Calculated properties

Ta (110) (Im-3m) on a BAs (110) (F-43m) substrate / r2SCAN+rVV10 with HSE06 band edges (remark: this method failed a lab check: a barrier's change between two metals on one substrate) / Schottky barrier height for electrons: 0.98 eV / Schottky barrier height for holes: 0.78 eV
HfC/GaN (0001) stack / r2SCAN with HSE06 band edges (remark: this method failed its lab check) / Schottky barrier height for electrons: 1.10 eV / Schottky barrier height for holes: 2.05 eV
GaN–a-B0.7Hf0.3ON0.43 interface / r2SCAN with hybrid band edges (remark: a learned potential made the glass; this method failed a lab check: barrier for electrons) / ΔEc (B0.7Hf0.3ON0.43 relative to GaN): 2.742 eV
NbB2 (10-11) (P6/mmm) on an AgGaTe2 (110) (I-42d) substrate / r2SCAN+rVV10 with HSE06 band edges (remark: this method failed a lab check: a barrier's change between two metals on one substrate) / Schottky barrier height for electrons: 0.22 eV / Schottky barrier height for holes: 0.84 eV
FeNi3 (110) (Pm-3m) on a Cu2SiS3 (010) (Cc) substrate / r2SCAN+rVV10 with HSE06 band edges (remark: this method failed a lab check: a barrier's change between two metals on one substrate) / Schottky barrier height for electrons: 1.59 eV / Schottky barrier height for holes: 0.92 eV
NbGe2/O-terminated diamond (110) stack / r2SCAN with HSE06 band edges (remark: this method failed its lab check) / Schottky barrier height for electrons: 3.97 eV / Schottky barrier height for holes: 1.33 eV
Sc3CoC4/ZnTe (110) stack / r2SCAN with HSE06 band edges (remark: this method failed its lab check) / Schottky barrier height for electrons: 0.42 eV / Schottky barrier height for holes: 1.54 eV
YNi5/4H-SiC (0001) stack / r2SCAN with HSE06 band edges (remark: this method failed its lab check) / Schottky barrier height for electrons: 1.51 eV / Schottky barrier height for holes: 1.63 eV
P in place of Ge at the interface of PdGe(001) on Ge(111), 1.2×10¹⁴ per cm² / HSE06 hybrid DFT (remark: an idealized interface; the same calculation in r2SCAN failed its lab check) / electron Schottky barrier height: 0.57 eV / φB,p: 0.18 eV
amorphous Hf0.8Mg0.2O1.8 on GaN / r2SCAN with hybrid band edges (remark: a learned potential made the glass; this method failed a lab check: barrier for electrons) / ΔEc (Hf0.8Mg0.2O1.8 relative to GaN): 1.969 eV
ScSb (100) (Fm-3m) on a HfO2 (10-1) (P21/c) substrate / r2SCAN+rVV10 with HSE06 band edges (remark: this method failed a lab check: a barrier's change between two metals on one substrate) / Schottky barrier height for electrons: 1.84 eV / Schottky barrier height for holes: 3.83 eV
Ru2B3/GaAs (001) stack / r2SCAN with HSE06 band edges (remark: this method failed its lab check) / Schottky barrier height for electrons: 0.70 eV / Schottky barrier height for holes: 0.53 eV
I4/mmm NbGa3(101) on R-3m RbSmS2(0001) / r2SCAN+rVV10 with HSE06 band edges (remark: this method failed a lab check: a barrier's change between two metals on one substrate; 4f levels left out) / Schottky barrier height for electrons: 2.83 eV / Schottky barrier height for holes: 0.26 eV
P4/mmm FePt(101) on Cmc21 Si2N2O(110) / r2SCAN+rVV10 with HSE06 band edges (remark: this method failed a lab check: a barrier's change between two metals on one substrate) / Schottky barrier height for electrons: 4.06 eV / Schottky barrier height for holes: 2.59 eV
NbPd3/GaP (001) stack / r2SCAN with HSE06 band edges (remark: this method failed its lab check) / Schottky barrier height for electrons: 1.15 eV / Schottky barrier height for holes: 1.09 eV
CrGe/GaN (000-1) stack / r2SCAN with HSE06 band edges (remark: this method failed its lab check) / Schottky barrier height for electrons: 0.38 eV / Schottky barrier height for holes: 2.78 eV
ZrVSi/GaAs (001) stack / r2SCAN with HSE06 band edges (remark: this method failed its lab check) / Schottky barrier height for electrons: 0.52 eV / Schottky barrier height for holes: 0.70 eV
Pm-3m CoAl(110) on Pnma YScO3(001) / r2SCAN+rVV10 with HSE06 band edges (remark: this method failed a lab check: a barrier's change between two metals on one substrate) / Schottky barrier height for electrons: 3.20 eV / Schottky barrier height for holes: 3.10 eV
Mo in place of Co at the interface of CoSi2(110) on Si(110), 1.59×10¹⁴ per cm² / HSE06 hybrid DFT (remark: another sort of site lies lower; an idealized interface; the same calculation in r2SCAN failed its lab check) / electron Schottky barrier height: 0.39 eV / φB,p: 0.76 eV
Eu/ZnTe (110) stack / r2SCAN with HSE06 band edges (remark: this method failed a lab check: a barrier's change between two contacts on one III–V crystal; this method failed a lab check: a barrier's change between two nitrides or other such compounds on Si or Ge) / Schottky barrier height for electrons: 0.78 eV / Schottky barrier height for holes: 1.18 eV
4H-SiC–a-Sr0.8Ca0.2O interface / r2SCAN with hybrid band edges (remark: a learned potential made the glass; this method failed a lab check: barrier for electrons) / ΔEc (Sr0.8Ca0.2O relative to 4H-SiC): -0.493 eV
LiGa (110) (Fd-3m) on a MgO (100) (Fm-3m) substrate / r2SCAN+rVV10 with HSE06 band edges (remark: this method failed a lab check: a barrier's change between two metals on one substrate) / Schottky barrier height for electrons: 3.34 eV / Schottky barrier height for holes: 3.35 eV
Fm-3m LaH2(111) on R-3m KErS2(0001) / r2SCAN+rVV10 with HSE06 band edges (remark: this method failed a lab check: a barrier's change between two metals on one substrate; 4f levels left out) / Schottky barrier height for electrons: 2.03 eV / Schottky barrier height for holes: 1.17 eV
K (110) (Im-3m) on a Dy2O3 (110) (Ia-3) substrate / r2SCAN+rVV10 with HSE06 band edges (remark: this method failed a lab check: a barrier's change between two metals on one substrate; 4f levels left out) / Schottky barrier height for electrons: 1.20 eV / Schottky barrier height for holes: 4.29 eV
BaSi/Si (111) stack, with interfacial Se / r2SCAN with HSE06 band edges (remark: this method failed its lab check) / Schottky barrier height for electrons: 0.58 eV / Schottky barrier height for holes: 0.54 eV
MoAl5 on InP(001) / r2SCAN with HSE06 band edges (remark: this method failed its lab check) / Schottky barrier height for electrons: 0.12 eV / Schottky barrier height for holes: 1.22 eV
substitutional S on the P site at the Au(001)/InP(001) interface, 1.43×10¹⁴ per cm² / HSE06 hybrid DFT (remark: a lone dopant may differ; an idealized interface; the same calculation in r2SCAN failed its lab check on Si and Ge) / electron Schottky barrier height: 0.13 eV / φB,p: 1.22 eV
YIr/4H-SiC (000-1) stack / r2SCAN with HSE06 band edges (remark: this method failed its lab check) / Schottky barrier height for electrons: 1.78 eV / Schottky barrier height for holes: 1.36 eV
V2AlC (10-10) (P63/mmc) on a GeO2 (100) (P42/mnm) substrate / r2SCAN+rVV10 with HSE06 band edges (remark: this method failed a lab check: a barrier's change between two metals on one substrate) / Schottky barrier height for electrons: -0.06 eV / Schottky barrier height for holes: 3.81 eV
TiC (100) (Fm-3m) on a TiO2 (100) (P42/mnm) substrate / r2SCAN+rVV10 with HSE06 band edges (remark: this method failed a lab check: a barrier's change between two metals on one substrate) / Schottky barrier height for electrons: 0.74 eV / Schottky barrier height for holes: 2.63 eV
Ti(0001) on KBr(001) (rock salt structure) / r2SCAN+rVV10 with HSE06 band edges / Schottky barrier height for electrons: 0.89 eV
P63/mmc V2AlC(0001) on I-42m Cu2CdGeSe4(103) / r2SCAN+rVV10 with HSE06 band edges (remark: this method failed a lab check: a barrier's change between two metals on one substrate) / Schottky barrier height for electrons: 0.32 eV / Schottky barrier height for holes: 0.51 eV